Simulation summary

crystal & symmetry & case & functional & calculated band gap [eV] \\
\hline
hexagonal Ag1 Al1 & P-6m2 & +0.8% biaxial strain in the (0001) plane & SCAN & 0.00 \\